Simulation summary

At the r2SCAN+rVV10 level, KBO₂ (No. 167) (gap: HSE06, wavelength: 589, thickness: 500) shows a calculated Kane energy of the transition across the least direct gap of 0.00 eV.

According to r2SCAN+rVV10, Rb2Pt3S4 (Fmmm) has a calculated Kane energy of the transition across the least direct gap of 0.50 eV.

At the r2SCAN+rVV10 level, KAgI₂ (No. 36) (gap: HSE06, wavelength: 589, thickness: 500) shows a calculated Kane energy of the transition across the least direct gap of 2.07 eV.

At the DFT (r2SCAN) level, TeSe (No. 152) shows a calculated Kane energy of the transition across the least direct gap of 1.92 eV and a calculated height of the onset of absorption above the band gap of 0.25 eV.

At the r2SCAN+rVV10 level, SbTeI (No. 12) shows a calculated Kane energy of the transition across the least direct gap of 1.19 eV.

According to DFT (r2SCAN), tetragonal zircon BiVO₄ (No. 141) has a calculated Kane energy of the transition across the least direct gap of 2.18 eV.

According to r2SCAN+rVV10, Hf₂SnGeTe₆ (No. 8) (gap: G0W0, wavelength: 1064, thickness: 500) has a calculated Kane energy of the transition across the least direct gap of 0.01 eV.

According to r2SCAN+rVV10, KCuS (No. 194) has a calculated Kane energy of the transition across the least direct gap of 2.56 eV.